Computed values

Q: What does DFT (r2SCAN) give for SnMgCa$_2$ (No. 225)?
A: The magnetic moment is 0.00 μB/atom.

Q: What does DFT (PBEsol) give for BaLaNiRuO6 (R3)?
A: The volume is 12.1 Å³/atom.

Task: estimate the DFT (PBE) result for YLiTe$_2$ (No. 11).
Answer: magnetic moment 0.00 μB/atom

Q: What does r2SCAN+U give for Co$_4$Cs$_3$O$_8$ (No. 8)?
A: The magnetic moment is 0.07 μB/atom.